Calculated properties

Ba2CN2BrI (Cm) by DFT-PBEsol -> unit cell dimension a 10.38 angstrom, unit-cell parameter b 4.651 angstrom, cell length c 8.070 angstrom